We ran PBEsol on HSE06 geometries on an As dangling bond (backed by one Al, one Ga and one In) with added OH (charge 0; 0.6 Å into the In0.5Ga0.5As from the interface; nearest its centre are O at 0.6 Å, H at 1.1 Å and As at 1.5 Å) in a stack of Al<sub>2</sub>O<sub>3</sub>/As-terminated In<sub>0.5</sub>Ga<sub>0.5</sub>As(001) (remark: atoms' shifts narrowly missed their lab check; one small model of the interface; the alloy is an ordered stand-in) and found that its initial-state As 3d binding-energy shift caused by the defect (one atom 1.5 Å from the defect's centre) is 0.56 eV, its initial-state Al 2p binding-energy shift caused by the defect (one atom 2.2 Å from the defect's centre) is -0.12 eV, its initial-state Ga 2p binding-energy shift caused by the defect (one atom 2.6 Å from the defect's centre) is 0.03 eV, its initial-state O 1s binding-energy shift caused by the defect (one atom 2.9 Å from the defect's centre) is 0.00 eV, its initial-state O 1s binding-energy shift caused by the defect (one atom 3.0 Å from the defect's centre) is -0.02 eV and its initial-state O 1s binding-energy shift caused by the defect (one atom 3.4 Å from the defect's centre) is -0.12 eV.
We ran DD-r²SCAN on a defect pair of Mg substituting for Si and Mg substituting for Si in 4H-silicon carbide [P6<sub>3</sub>mc] (hk configuration on the Si sublattice, M = 2 μB (q = 0) and 3 μB (q = -1), metastable geometry in the -1 charge state) (remark: the spin is unsure; may be a broken-symmetry spin state; such barriers missed their lab check, and real ones can be far lower) and found that its Marcus capture barrier (hole capture at charge -1) is 0.24 eV.